Computed values

## Sc2Ti2O7(331) slab in Fd-3m, #227
DFT (r2SCAN) results
surface energy per unit area: 0.97 J/m^2

## RbCu2S3(001) slab in C2/m, #12
DFT (r2SCAN) results
surface energy per unit area: 0.15 J/m^2

## Ba4FeNbO8 in P21/c, (10-2) surface
DFT (r2SCAN) results
surface energy per unit area: 0.75 J/m^2

## Ni5O8(0001) slab in R-3m, #166
r2SCAN+U results
surface energy per unit area: 1.01 J/m^2